Simulation summary

Within r2SCAN, oxygen interstitial near the heterointerface of an amorphous ZrO2 film on amorphous Al2O3 (1.5 Å into the amorphous Al2O3 from interface 1, bonded to 1 Al + 3 Zr at charge +2, bonded to 3 Al + 1 Zr at charge -2) (remark: one site in one model; a metastable level in HSE06; the glass itself may hold the carrier; the defect moves or rebonds away from this site; its depth differs with its charge; the same calculation in HSE06 missed its lab check) is found to have a transition level above valence band of amorphous ZrO2 (+2/+1) of 0.70 eV.